Computed values

Formula  Space group  Case  Functional  Result
2H-VS2  P63/mmc  (0001) surface, ending in S over V, from the bulk band edges  r2SCAN+rVV10  electron affinity χ 5.87 eV
OsSbSe  P21/c  neutral Se vacancy, Se-rich  r2SCAN  change in net magnetisation 0.0 μ_B